Simulation summary

crystal, space group, measured, functional, result
Ga3Hf3U2, P6_3/mcm, -, r²SCAN, density 12.26 g/cm³; energy above competing phases 168 meV/atom; cohesive energy 5.10 eV/atom; states at Fermi level 1.07 per eV per atom
NaLa2Sb4, P-4m2, -, PBE, density 5.60 g/cm³; energy above competing phases 108 meV/atom; cohesive energy 3.63 eV/atom; states at Fermi level 1.04 per eV per atom
CuSrGe2O6, C2/c, -, r2SCAN+rVV10, density 5.25 g/cm³; energy above competing phases 31 meV/atom; cohesive energy 5.11 eV/atom
TiIr, P4/mmm, -, PBE, density 13.20 g/cm³; energy above competing phases -81 meV/atom; cohesive energy 7.16 eV/atom; states at Fermi level 1.06 per eV per atom
ZrBr2, P63/mmc, ZrBr2 (phase not stated): density = 5 g/cm³, r2SCAN+rVV10, density 5.59 g/cm³; energy above competing phases -64 meV/atom; cohesive energy 4.50 eV/atom
TlAgHgTe2, Cmc21, -, r2SCAN+rVV10, density 8.13 g/cm³; energy above competing phases 28 meV/atom; cohesive energy 2.44 eV/atom
CsMoCl3, P-6m2, -, r2SCAN+rVV10, density 4.22 g/cm³; energy above competing phases 200 meV/atom; cohesive energy 3.62 eV/atom
magnesium dimolybdate, P4_2/m, -, r²SCAN, density 1.53 g/cm³; energy above competing phases 121 meV/atom; cohesive energy 5.49 eV/atom